With HSE06, we obtain for tetragonal BaO2 (I4_1/amd, no. 141) (remark: doubtful: it includes the strain energy of another functional's geometry) an energy relative to the I4/mmm structure of 1418 meV/atom.